Calculated properties

At the r²SCAN level, tetragonal IrCuIn₄ in I4/mcm, no. 140 shows an average Bader volume of Ir of 22.2 Å³, an average Bader volume of Cu of 14.8 Å³ and an average Bader volume of In of 20.8 Å³.